Computed values

Cl8 Ga2 K1 U1 (P2/m) / r2SCAN+rVV10 shifted to the HSE06 gap / calculated onset above band gap: 0.00 eV / onset of direct absorption at 10 per μm: 1.70 eV / direct absorption at 589 nm: 7.9 per μm / efficiency of an ideal solar cell 0.5 μm thick by direct absorption: 29.5 %
As2 Ca1 Rb2 Sr1 (P-4m2) / r2SCAN+rVV10 shifted to the HSE06 gap / calculated onset above band gap: 0.47 eV / onset of direct absorption at 10 per μm: 2.63 eV / direct absorption at 589 nm: 0.079 per μm / efficiency of an ideal solar cell 0.5 μm thick by direct absorption: 13.5 %
Br7 Mn3 S1 (P3) / r2SCAN+U+rVV10 shifted to the HSE06 gap / calculated onset above band gap: 0.27 eV / onset of direct absorption at 10 per μm: 1.14 eV / direct absorption at 589 nm: 30 per μm / efficiency of an ideal solar cell 0.5 μm thick by direct absorption: 21.5 %
Ca3 H2 Pb1 (Cmcm) / r2SCAN shifted to the HSE06 gap / calculated onset above band gap: 0.69 eV / onset of direct absorption at 10 per μm: 1.47 eV / direct absorption at 589 nm: 66 per μm / efficiency of an ideal solar cell 0.5 μm thick by direct absorption: 9.1 %